r2SCAN run on MgZrNi2Bi2 (No. 122), (110)-oriented surface, top layer MgZrNi2Bi2, then MgZrNi2Bi2 finished: surface energy γ = 1.24 J/m²
r2SCAN run on Li4Sr3Si2N6 (No. 12), (11-1)-oriented surface, top layer Li, then LiSrN finished: surface energy γ = 0.94 J/m²
r2SCAN+U run on clinopyroxene manganese metagermanate, (110)-oriented surface, top layer O, then Mn finished: surface energy γ = 0.77 J/m²
r2SCAN run on YGe (Pnma), (100) surface, ending in Y over Ge finished: surface energy γ = 1.63 J/m²
r2SCAN+rVV10 run on Sc4AsTe4 (No. 12), (101)-oriented surface, top layer ScTe2 (out of Sc4AsTe4), then Sc3AsTe2 (out of Sc4AsTe4) and Sc4AsTe4 finished: surface energy γ = 0.70 J/m²
r2SCAN run on MnFe2AuN (No. 123), (101)-oriented surface, top layer half a layer of MnFe, then FeAuN finished: surface energy γ = 1.97 J/m²
r2SCAN run on LaYPd2As2 (No. 164), (10-10)-oriented surface, top layer PdAs, then LaY finished: surface energy γ = 1.25 J/m²
r2SCAN+rVV10 run on BaBi2O4 (No. 12), (201)-oriented surface, top layer Bi, then O finished: surface energy γ = 0.35 J/m²
r2SCAN run on Tl4V2O7 (thallium pyrovanadate) (No. 164), (10-11)-oriented surface, top layer 2 O, then Tl finished: surface energy γ = 0.27 J/m²
r2SCAN run on BaAl2Si2O8 (barium aluminosilicate) (No. 147), (0001)-oriented surface, top layer half a layer of Ba, then 3 O finished: surface energy γ = 0.66 J/m²
r2SCAN run on CaPtSb (No. 62), (001)-oriented surface, top layer PtSb, then Ca finished: surface energy γ = 1.03 J/m²
r2SCAN+U run on ZnFe2(AsO4)2(OH)2 (No. 14), (010)-oriented surface, top layer OH (out of FeAsO3H), then O, FeAsO2 (out of FeAsO3H), O, Zn, O and FeAsO3H finished: surface energy γ = 1.12 J/m²
r2SCAN+U run on MgNiO2 (No. 141), (001)-oriented surface, top layer MgNiO2, then MgNiO2 finished: surface energy γ = 1.11 J/m²
r2SCAN+U run on ZnNiPdF6 (P-31c), (10-12) surface, ending in 2 F over 2 F and ZnNi finished: surface energy γ = 0.69 J/m²
r2SCAN run on rock-salt hafnium nitride (No. 225), (111)-oriented surface, top layer half a layer of Hf, then N finished: surface energy γ = 2.80 J/m²
r2SCAN run on Sr2Cu2ZrS5 (No. 12), (010)-oriented surface, top layer Sr2Cu2ZrS5, then Sr2Cu2ZrS5 finished: surface energy γ = 0.77 J/m²
r2SCAN run on La2AuP2O (C2/m), (010) surface, ending in La2AuP2O over La2AuP2O finished: surface energy γ = 1.09 J/m²
r2SCAN+rVV10 run on ordered AgGaTe1.5S0.5 (No. 5), (001)-oriented surface, top layer half a layer of Te, then Ag finished: surface energy γ = 0.55 J/m²
r2SCAN run on hexagonal terbium trihydride, (0001)-oriented surface, top layer 3 H, then H finished: surface energy γ = 0.61 J/m²
r2SCAN run on DyZnPO (No. 166), (10-11)-oriented surface, top layer Zn, then P and O finished: surface energy γ = 1.14 J/m²
r2SCAN run on EuAl2Ge2 (No. 164), (0001)-oriented surface, top layer Al, then Ge finished: surface energy γ = 0.90 J/m²
r2SCAN+rVV10 run on BaAl2Se4 (No. 66), (001)-oriented surface, top layer half a layer of Ba, then Se finished: surface energy γ = 0.55 J/m²
r2SCAN+U run on kagome-staircase nickel orthovanadate, (010)-oriented surface, top layer half a layer of NiO2, then NiVO2 finished: surface energy γ = 1.39 J/m²
r2SCAN run on SrSiTeO6 (No. 149), (0001)-oriented surface, top layer half a layer of Sr, then 3 O finished: surface energy γ = 1.15 J/m²